{"compound": "lone Ru adatom on Ru(0001) precovered with 0.25 ML of S", "method": "r²SCAN+rVV10", "remark": "functionals disagree on its spin; the added element's arrangement is assumed", "Δz from the clean surface's topmost atom, at the saddle point of the hop with the lowest activation energy [Å]": 0.29, "atoms-in-molecules (AIM) charge at the saddle point of the minimum-barrier hop [e]": 0.21, "adatom local spin magnetic moment, magnitude, by Hirshfeld analysis at the saddle of the minimum-barrier hop [μB]": 1.69}